r²SCAN run on YScAlInN4 (space group P2/m) finished: lattice constant a = 5.459 Å, lattice constant b = 3.244 Å, lattice constant c = 5.608 Å
r²SCAN run on alpha-tantalum hemicarbide, substitutional Lu on the Ta site (LuTa), 1 in 18 finished: lattice constant a = 3.125 Å, lattice constant c = 4.974 Å, mean distance from the doped site to its 3 nearest neighbours = 2.315 Å, change in volume per atom = 1.598 %
r²SCAN run on Nb11AsTe4 (space group Cm) finished: lattice constant a = 10.30 Å, lattice constant b = 10.63 Å, lattice constant c = 7.443 Å
r²SCAN run on β-silver aluminum oxide, substitutional Se on the Ag site (SeAg), 1 in 8 finished: lattice constant a = 5.526 Å, lattice constant b = 6.882 Å, lattice constant c = 5.436 Å, mean distance from the doped site to its 4 nearest neighbours = 2.477 Å, change in volume per atom = 1.442 %